First-principles data

At the GGA-PBEsol level, a sheet of PtO2 (-1.6% biaxial strain in its plane) shows a min. optical phonon freq. at Γ (imag. as negative) of 509.0 cm-1.
At the GGA-PBE level, YScN2 in P4/mmm (uniaxial strain ε = -1.5% along [100]) shows a min. optical phonon freq. at Γ (imag. as negative) of -182.8 cm-1.
According to LDA, InLiO in P4/mmm ((110) plane strained biaxially by +1.6%) has a min. optical phonon freq. at Γ (imag. as negative) of 88.22 cm-1.
According to LDA, GeSSe in P3m1 has a min. optical phonon freq. at Γ (imag. as negative) of 146.6 cm-1.
At the PET-OMat-S (machine-learned potential) level, PtCoNiSi6 in I4mm shows a min. optical phonon freq. at Γ (imag. as negative) of 89.19 cm-1.
At the SevenNet-l3i5+D3(BJ) (machine-learned potential) level, Sc4GeO8 in C2/m shows a min. optical phonon freq. at Γ (imag. as negative) of 94.70 cm-1.
At the LDA level, WC-type MoN in P-6m2 shows a min. optical phonon freq. at Γ (imag. as negative) of 520.9 cm-1.
According to GGA-PBEsol, a 2D slab of Bi2SSeTe has a min. optical phonon freq. at Γ (imag. as negative) of 42.82 cm-1.